Simulation summary

| Compound | Space group | Case | Method | Remark | Result |
|---|---|---|---|---|---|
| MoMn2Ga intermetallic | P4/mmm, #123 | (110) surface plane, 8.4-Å-thick slab | WC | doubtful | magnetic moment 1.08 μB per atom |
| Ti2RuAu intermetallic | P4/mmm, #123 | titanium-site hafnium, 1/16 substitution | SevenNet-l3i5 (machine-learned potential) | - | energy of substitution -0.09 eV |
| Zr6MoRh intermetallic | I4/mmm, #139 | (100) surface plane, 7.0-Å-thick slab | PET-OMAD-S (machine-learned potential) | - | surface energy σ 1.63 J/m^2 |
| Sc6TeO12 | R-3 | (10-11) surface, 11.8 Å film | DFT-PBEsol | - | surface energy σ 1.45 J/m^2 |
| CoCu5Al intermetallic | R3m, #160 | (11-20) surface plane, 6.4-Å-thick slab | DFT-PBEsol | - | electronic DOS in a window of about ±0.2 eV centered on the Fermi energy 0.557 states/eV per atom; degree of spin polarisation around E_F -44.15 %; highest spin moment of any atom 1.801 μB |
| ZnIn2S2Se2 | P1, #1 | sulfur-site arsenic (site 2 of 2), 1/10 substitution | DFT-r2SCAN | - | unit-cell parameter a 5.610 Å; lattice constant b 5.665 Å; unit-cell parameter c 6.957 Å; mean dopant-site bond length (CN = 3) 2.551 Å; relative change in volume per atom 0.848 % |
| strontium gold zinc silicide (SrAuZnSi2) | I-4m2, #119 | - | SevenNet-l3i5 (machine-learned potential) | - | lowest ω_opt(Γ) (< 0 if imaginary) 38.92 1/cm |
| Heusler Co2MnGa | Fm-3m, #225 | (110) surface plane, 4.0-Å-thick slab | rSCAN | - | electronic DOS in a window of about ±0.2 eV centered on the Fermi energy 0.892 states/eV per atom; degree of spin polarisation around E_F -53.36 %; highest spin moment of any atom 3.551 μB |